Simulation summary

Cu2(CO3)Br2 (No. 5) by HSE06 → ΔHf -0.82 eV per atom
niobium nickel silicide (Nb3Ni2Si3) (No. 63), NM calculation by PBE → ΔHf -0.72 eV per atom